Computed values

When the (100) facet of Nb$_8$Au [#139] (4.8 Å thick) is calculated with PET-MAD-S 1.6 (machine-learned potential), the surface formation energy is 2.90 J/m².

When the (110) facet of RuPt$_4$Pd [#123] (5.8 Å thick) is calculated with MS-B86bl (remark: doubtful: it includes the strain energy of another functional's geometry), the surface formation energy is 2.26 J/m².

We ran GGA-PBEsol on the (001) facet of VW$_2$ [#139] (18.5 Å thick) and found that its surface formation energy is 4.53 J/m².

We ran GGA-PBEsol on the (010) facet of Na$_2$Li$_2$NpO$_5$ [#8] (6.7 Å thick) and found that its surface formation energy is 0.51 J/m².